Calculated properties

At the DFT-r2SCAN level, a Zn atom (bonded to 3 O; 3.66 Å from the defect) at interstitial H (charge -1; as H on metal; nearest metals In at 1.7 Å, Ga at 3.1 Å, Ga at 3.5 Å, Zn at 3.7 Å and Ga at 3.7 Å) in amorphous InGaZnO4 of low density (5.24 g/cm³) (remark: such values missed their lab check; a learned potential made the glass; usually not the lowest form at this charge) shows a QCC C_Q for Zn-67 of 48.1 MHz and an EFG asymmetry parameter η of 0.42.